[OFR2] Ni2AuSn2 (P3m1, #156): enthalpy of formation = -0.2 eV atom⁻¹
[OFR2] TaMo3Se6Te2 (P-6m2, #187) (remark: doubtful: it includes the strain energy of another functional's geometry): enthalpy of formation = -0.6 eV atom⁻¹
[PET-OMat-S (machine-learned potential)] LuSc3Ru6Ni2 (R3m, #160) (remark: without LO-TO splitting): highest Γ-point phonon frequency = 300 cm^-1
[HSE] Ta4CoNi (Cccm, #66): N(E) within ~0.4 eV of EF = 0.623 states/eV per atom
[r²SCAN] Rb3FeH6 (Fm-3m, #225) (remark: doubtful: the run may have ended in a false, metastable or unconverged electronic or spin state): calculated bandgap energy = 0.0 eV
[HSE] WIr4 (I4/m, #87), on the lattice of WAu4: calculated bandgap energy = 0.0 eV
[GGA-PBEsol] NbAu2 (Fd-3m): bulk elastic modulus = 191 GPa
[GGA-PBEsol] MgZrCoRh (P-42m): lowest q = 0 optical phonon frequency ν_opt (minus sign if imaginary) = 111.1 cm^-1
[PET-OMat-S (machine-learned potential)] stannite-type Cu2ZnSiTe4, +3% biaxial strain in the (110) plane, other dimensions held: strain energy per atom = 17.23 meV atom⁻¹, mean biaxial stress (tension positive) = 3.100 GPa
[r²SCAN+D3(BJ)] LaScH2ClI3 (P3m1, #156): mean atomic volume = 25 Å3/atom
[GGA-PBE] Tb12Fe2Cd3 (I4/mmm, #139): lattice parameter a = 9.699 Å, length of lattice vector c = 9.917 Å
[HSE] WMo2S6, 2D sheet, +4.5% biaxial strain in its plane: ⟨dNN⟩ = 2.423 Å, out-of-plane distance between the outermost atoms = 3.013 Å, min. Mo–1NN distance = 2.430 Å, maximum first-shell bond length around molybdenum = 2.430 Å